At the DFT-PBEsol level, the (110) surface of half-Heusler NiMnSb [F-43m] (8.2 Å film) shows a surface energy γ of 1.44 J/m^2.